Within rev-vdW-DF2, a Ga substitutional on Al (GaAl) (site 3 of 4) in triclinic Ti3Al7 (space group P-1) (1 in 21) is found to have a density of states within about 0.4 eV of the Fermi level of 0.463 states/eV per atom. monoclinic Mg2YCu9 (space group C2/m) was studied in optB88-vdW, where its density of states within about 0.4 eV of the Fermi level equals 0.408 states/eV per atom. Within optPBE-vdW, the (110) surface of ScInZnSe3 (space group Cmcm) (3.7 Å film) is found to have an electron affinity of 4.00 eV. The (100) surface of Mg2CdZnO4 (space group I-42m) (7.1 Å film) was studied in hybrid DFT (HSE06) (remark: doubtful: it includes the strain energy of another functional's geometry), where its surface energy equals 2.53 J/m2.